Crystal & Case & Functional & Remark & FWHM at 0 K of the luminescence from hole capture by a centre of charge -1 [eV] \\
\hline
diamond cubic silicon & interstitial Si (Si_i), total magnetic moment 0 μB for q = 0 and 1 μB for q = -1 & HSE06 hybrid DFT & such values missed their lab check & 0.09 \\